{"compound": "MnGa", "space_group": "R-3m", "method": "r²SCAN", "V/N [Å³ per atom]": 14.6}
{"compound": "Ba6ZrS8", "space_group": "Fm-3m", "system": "(100) face, S termination above Ba4S2, from the bulk band edges", "method": "r2SCAN+rVV10", "IP [eV]": 4.53}
{"compound": "Y5Pd4Si6", "space_group": "Immm", "system": "(100) face, Y5Pd4Si6 termination above Y5Pd4Si6", "method": "r²SCAN", "γ_surf [J m-2]": 1.79}
{"compound": "BaZnOS", "space_group": "Cmcm", "system": "(010) face, S termination above Ba", "method": "r²SCAN", "azimuthally averaged tensile surface stress [N/m]": 0.7}